First-principles data

With optB88-vdW//r2SCAN+rVV10, we obtain for the reaction FC6H4NH2 → C6H5FN* + H* (by C-H scission) on clean (111) surface of copper (0.88 nm² cell) (remark: not checked against measurements) a reaction energy before product desorption, relative to the separated reactants of -0.06 eV.

With optB88-vdW//rev-vdW-DF2, we obtain for the reaction CH3O* → CH3* + O* on Si-terminated hexagonal MoSi2(10-11) (remark: not checked against measurements) a ΔEr (each adsorbed species calculated separately) of -0.83 eV.

Calculations on the reaction Ge2H6 → GeH2(GeH3)* + H* on bare Si0.5Ge0.5(100), with buckled dimers (p(2×2)) (1.22 nm² cell) with optB88-vdW//r2SCAN+rVV10 (remark: not checked against measurements; one random arrangement of the alloy) yield a reaction energy before product desorption, relative to the separated reactants of -1.91 eV.

With rev-vdW-DF2, we obtain for CH2CCH(ads) → CH2(ads) + CHC(ads) on NiSi2(111) with Si termination (remark: not checked against measurements) a ΔEr (each adsorbed species calculated separately) of 1.14 eV.

With rev-vdW-DF2, we obtain for *CCHCHC(CH)CHC → *CCHCHC(C)CHC + *H over Ru(0001) (remark: not checked against measurements) a ΔEr (each adsorbed species calculated separately) of -0.23 eV.

Calculations on the reaction [C2H3O2]H* + Ru(EtCp)2 → [C2H3O2]Ru(EtCp)* + EtCpH (Ru(EtCp)2 = bis(ethylcyclopentadienyl)ruthenium) at a full inhibitor layer of acetic acid (bound by AcOH + OH* → C2H3O2* + H2O; 3.9 per nm²), less one molecule per cell, on amorphous Ta2O5 with 4.7 OH per nm² (1.27 nm² cell) with HSE06-D3(BJ)//r2SCAN+rVV10 (remark: not checked against measurements; one patch of a glass that a learned potential made; the slab has a lower form) yield a reaction energy before product desorption, relative to the separated reactants of -0.02 eV and a reaction energy between isolated reactants and isolated products of 0.85 eV.

With r2SCAN+rVV10//rev-vdW-DF2, we obtain for *HCHO → *CH2 + *O on theta-CuAl2(001) (Al-terminated) (remark: not checked against measurements) a ΔEr (each adsorbed species calculated separately) of -1.82 eV.

Calculations on SiI3CH3(ads) → CH3(ads) + SiI3(ads) on TaSi2(10-12) with Si termination with r2SCAN+rVV10//rev-vdW-DF2 (remark: not checked against measurements) yield a ΔEr (each adsorbed species calculated separately) of -0.91 eV.

Calculations on the reaction Ti(N(CH3)2)2(NH)Cl* → Ti(N(CH3)2)2NCl* + H* on N/Ti-terminated TiN(100) with optB88-vdW//rev-vdW-DF2 (remark: this method puts whole depositions too far uphill) yield a ΔEr (each adsorbed species calculated separately) of 0.79 eV.

With RPBE//rev-vdW-DF2, we obtain for the reaction SiH3Cl* → SiH2Cl* + H* on Mo(110) (remark: not checked against measurements) a ΔEr (each adsorbed species calculated separately) of -0.41 eV.

With rev-vdW-DF2, we obtain for the Al(CH3)2ClF* + TiF3* → Ti(CH3)F3* + Al(CH3)ClF* step on the (110) surface of Al3Ti with Al termination (remark: this method puts whole depositions too far uphill) a ΔEr (each adsorbed species calculated separately) of -0.73 eV.

Calculations on IrCl(CO)3(ads) → Ir(CO)3(ads) + Cl(ads) on Si-terminated IrSi(011) (axes b < a < c) with r2SCAN+rVV10//rev-vdW-DF2 (remark: this method puts whole depositions too far uphill) yield a ΔEr (each adsorbed species calculated separately) of -1.04 eV.